Ba3MgNbO9Ta [P3m1], 600 K; r2SCAN meta-GGA; 3rd-order/2nd-order force ratio in percent for thermal displacements with classical statistics 21; percent 4-phonon contribution to τ⁻¹ of heat-carrying phonons 10; percentage of κ_lat carried by phonon coherences 24
Sr3GeO5 [P4/ncc], at 300 K; r2SCAN meta-GGA; 3rd-order/2nd-order force ratio in percent for thermal displacements with classical statistics 16; percent 4-phonon contribution to τ⁻¹ of heat-carrying phonons 14; percentage of κ_lat carried by phonon coherences 26
AsIn3Te3 [Cm], 300 K; r²SCAN+rVV10; 3rd-order/2nd-order force ratio in percent for thermal displacements with classical statistics 20; percent 4-phonon contribution to τ⁻¹ of heat-carrying phonons 26; percentage of κ_lat carried by phonon coherences 2
SrAl4O7 [C2/c], at 600 K; r2SCAN meta-GGA; 3rd-order/2nd-order force ratio in percent for thermal displacements with classical statistics 20; percent 4-phonon contribution to τ⁻¹ of heat-carrying phonons 11; percentage of κ_lat carried by phonon coherences 19
Cs2AgVS4 [Fddd], at 300 K; r²SCAN+rVV10; 3rd-order/2nd-order force ratio in percent for thermal displacements with classical statistics 21; percent 4-phonon contribution to τ⁻¹ of heat-carrying phonons 29; percentage of κ_lat carried by phonon coherences 26
O6SbSr2Y [P21/c], 600 K; r2SCAN meta-GGA; 3rd-order/2nd-order force ratio in percent for thermal displacements with classical statistics 20; percent 4-phonon contribution to τ⁻¹ of heat-carrying phonons 16; percentage of κ_lat carried by phonon coherences 29
BO8P2RbZn [P-1], 300 K; r2SCAN meta-GGA; 3rd-order/2nd-order force ratio in percent for thermal displacements with classical statistics 13; percent 4-phonon contribution to τ⁻¹ of heat-carrying phonons 17; percentage of κ_lat carried by phonon coherences 24
Cr2NiO4 [Ima2], 300 K; r²SCAN+U; 3rd-order/2nd-order force ratio in percent for thermal displacements with classical statistics 16; percent 4-phonon contribution to τ⁻¹ of heat-carrying phonons 3; percentage of κ_lat carried by phonon coherences 2